We ran PW6B95-D3(BJ)//ωB97X-D3(BJ) on the insertion channel of the gas-phase SiF2 + NiCl2 reaction leading to Ni(SiClF2)Cl (remark: the same calculation in ωB97M-V missed its lab check on activation energies; spin-contaminated) and found that its singlet TS enthalpy relative to isolated reactants (T = 298 K) is 11.1 kJ/mol.
We ran PBEsol on HSE06 geometries on Ir on Al's site in alpha-Al2O3 (space group R-3c) (charge -3, spin 1/2, about C1 symmetry, nucleus: Al with 6 O at 1.84 to 1.97 Å, 4.44 Å from the atom with the most spin) (remark: this charge is never the stable one; the isotropic part lacks core polarization) and found that its ²⁷Al isotropic hyperfine coupling constant is 29.3 MHz and its b(²⁷Al) = (A∥ − A_iso)/2 is 1.59 MHz.
When the aqueous conversion of [Zn(C3H4N2)3(H2O)3]²⁺ (octahedral, singlet, ligand bound by 3 ring N, protonated at ring N ×3) to [Zn(C3H4N2)3(H2O)2]²⁺ (trigonal bipyramidal, singlet, ligand bound by 3 ring N, protonated at ring N ×3) (balanced by liquid water; ligand, in any protonation state: imidazole) is calculated with r²SCAN-D4/SMD//B3LYP-D4 with no outer waters (remark: not checked against measurements), the standard ΔG at 25 °C is -12.0 kJ/mol.
We ran ωB97M-V/SMD//B3LYP-D4 on the aqueous cleavage of the Si-O bond of Si(OH)2-O in the ring Si(OH)2O(SiH2O)4 (a cluster model of SiO2) by HF2⁻ (3 further explicit waters, etchant at 1 mol/L, associative path) (remark: this method missed its lab check; no saddle was found, so a constrained structure stands in for it) and found that its ΔG(separated reactants → TS2) for Si–O bond cleavage with transfer of hydrogen at 25 °C is 38.7 kJ/mol.
We ran r2SCAN on Si on In's site next to interstitial O in bixbyite In2O3 (space group Ia-3) (charge -1, C1 symmetry, local vibrational mode: the 2nd highest of 6 found about its light atoms, mainly a stretch of O-Si) (remark: its lab check passed, but had no case like this; further local modes may be missing) and found that its change in harmonic wavenumber when the defect's silicon-28 atom is replaced by silicon-30 is -11.8 cm-1, its ν_harm(¹⁸O) − ν_harm(¹⁶O) for isotopic substitution of the defect O is -3.0 cm-1 and its change in harmonic vibrational frequency on ¹⁸O labelling of one ¹⁶O lying 1.64 Å from the Si of the defect is -23.0 cm-1.
We ran RPBE//rev-vdW-DF2 on the reaction Rh(hfac)(CO)2* + H* → Rh(CO)2* + Hhfac* on Rh(100) (Hhfac: hexafluoroacetylacetone (enol), hfac: hexafluoroacetylacetonate) and found that its activation barrier with respect to the separately adsorbed reactants is 1.47 eV.
When the oxygen-vacancy–hydrogen complex near the interface of o-Hf0.5Zr0.5O2(100) grown on a-SiO2 (5.7 Å from interface 1 on the amorphous SiO2 side) is calculated with HISS (remark: one site in one model; a metastable level in HSE06; the passivant doesn't stay bonded at the defect; its depth differs with its charge; the same calculation in HSE06 missed its lab check), the ε(+2/+1) above the valence band of orthorhombic-phase Hf0.5Zr0.5O2 is 1.62 eV.
We ran r²SCAN+rVV10//rev-vdW-DF2 on PtO(cod) adsorbed on Pt(111) (cod: 1,5-cyclooctadiene) (remark: the same calculation in rev-vdW-DF2 missed its lab check) and found that its formation energy (reference phases: Pt(s), CH4(g), H2O(g), H2(g)) is 8.26 eV.
When gaseous HfF4(SMe2) (name: (dimethyl sulfide)tetrafluorohafnium) is calculated with G0W0@ωB97X-D3(BJ)//ωB97X-D3(BJ) (remark: not checked against measurements), the IE of occupied level 7, numbered from the top with degenerate levels merged is 15.2 eV, the IE of occupied level 8, numbered from the top with degenerate levels merged is 15.4 eV, the IE of occupied level 9, numbered from the top with degenerate levels merged is 15.7 eV, the IE of occupied level 10, numbered from the top with degenerate levels merged is 15.7 eV, the IE of occupied level 11, numbered from the top with degenerate levels merged is 15.9 eV and the IE of occupied level 12, numbered from the top with degenerate levels merged is 16.5 eV.
When the H3PO4-assisted Si-Ge hydrolysis step in aqueous etching of SiGe (modeled by the SiH3-GeH3 cluster) (3 more waters included explicitly, 1 mol dm⁻³ etchant, proceeds directly with no adduct) is calculated with ωB97M-V/SMD//B3LYP-D4 (remark: this method missed its lab check; ωB97M-V's barriers for Ge and SiGe are far above those from measured etch rates), the gas-phase electronic contribution to the activation free energy at 25 °C is 61.3 kJ/mol, the contribution of implicit solvation to the free energy of activation at 25 °C is 6.8 kJ/mol, the zero-point energy contribution to the Gibbs free energy of activation at 25 °C is 1.3 kJ/mol, the thermal enthalpy term ΔH‡_therm of the Gibbs energy of activation at 25 °C is -1.0 kJ/mol and the entropic component of the activation free energy (−TΔS, 25 °C) is 51.7 kJ/mol.
We ran HSE06 at r²SCAN's lattice on a Li–Na defect pair (Li(i)–Na(Zn)) in wurtzite zinc monoxide (charge 0, Cs symmetry, local vibrational mode: the highest of 2) (remark: its lab check passed, but had no case like this; the structure may be metastable in r2SCAN) and found that its harmonic wavenumber is 666 cm-1.
We ran r2SCAN on diffusion of interstitial Ir in Ti2AlC (space group #194) and found that its m_Ir, lowest-energy state is 0 μB, its defect relaxation volume in the ground state is 9.3 Å³, its shortest Ir-Al distance in the lowest-energy state is 2.34 Å and its shortest Ir-Ti distance in the lowest-energy state is 2.62 Å.